First-principles data

[r²SCAN] YbCu₂P₂ [I4/mmm]: average volume per atom = 15.2 A^3/atom
[r²SCAN] CaMgHf2N4 [R-3m]: static ε_r = 49.6
[r²SCAN] LiBa₂GaO₄ [Cmc2₁]: wavenumber of the most intense Raman band = 672 cm^-1, scattering efficiency S of the strongest band at Raman shifts above 50 cm⁻¹ = 33.4 10⁻⁹ per cm and steradian, differential Raman cross-section per unit volume summed over all non-LO lines above 50 cm⁻¹ = 290.6 10⁻⁹ per cm and steradian, contribution of the strongest Raman mode to the total peak area above 50 cm⁻¹ (without longitudinal optical modes) = 12 %, highest Γ-point phonon frequency without LO–TO splitting = 698 cm^-1
[r2SCAN+rVV10] LaZnSbO [P4/nmm]: decomposition energy (negative if stable) = -76 meV/atom